Computed values

Formula  System  Theory  Remark  Shortest Ir–Ir bond [angstrom]  Maximum Ir–Ir bond length [angstrom]  r(Ir_surf–B_ads) [angstrom]
adsorbate-free Ir(111)  surface Ir atom (bonded to 9 Ir, and to B of the adsorbate; 0.1 Å above the adsorbate-free surface's top heavy atom) beside reacted BMe3 (split into C2H6B (on Ir) and CH3 (on Ir)), coverage 0.98 per nm²  r²SCAN+rVV10  other products may be lower  2.70  2.76  2.17